First-principles data

crystal	system	functional	remark	result
aluminum-doped, cation-deficient Zn₀.₆₇Mg₀.₃₃O, hexagonal BN-like polymorph with planarity enforced, 12.5% dopant and 6.25% compensating vacancies on cation sites	zero external stress, random alloy modelled by one Zn₂₃Mg₁₆Al₆O₄₈ SQS	r²SCAN+rVV10	-	effective coordination number (ECN) of Zn 4.6; average bond length lav of Zn 2.031 angstrom; effective coordination number (ECN) of Mg 4.7; average bond length lav of Mg 2.014 angstrom; effective coordination number (ECN) of Al 4.4; average bond length lav of Al 1.842 angstrom
periodic (110) heterostructure of alternating B1-phase MgO and ZnO layers	2 and 2 cation planes in turn, stress-free, space group Pmmn	r²SCAN+rVV10	not checked against measurements	ECN of Zn 6; greatest distance of any Zn atom from its ideal site 0.01 angstrom; greatest distance of any O atom from its ideal site 0.04 angstrom
h-BN-like ZnO with 25% Cd substitution on the cation sublattice, layers constrained to be planar	epitaxially strained to the (0001) plane of the wurtzite phase at 0% biaxial strain, single Zn₃₆Cd₁₂O₄₈ SQS	r²SCAN+rVV10	-	effective coordination number (ECN) of Zn 3.4; average bond length lav of Zn 1.928 angstrom; effective coordination number (ECN) of Cd 4.3; average bond length lav of Cd 2.175 angstrom; effective coordination number (ECN) of O 3.3; average bond length lav of O 1.968 angstrom